First-principles data

Within r2SCAN+rVV10, PtGe2(110) on a LaP(100) substrate is found to have a shortest interfacial contact distance of 2.37 Å and an interface dipole Δ of 0.879 eV.
Within r2SCAN+rVV10 with HSE06 band edges, Mo(110) on Ta2O5(100) (B-type pentoxide structure) is found to have an n-type barrier height of 1.03 eV.